Computed values

tetragonal Ir4Nb5Pd (#123)
functional: MS0
density of states within about 0.2 eV of the Fermi energy: 0.785 states/eV per atom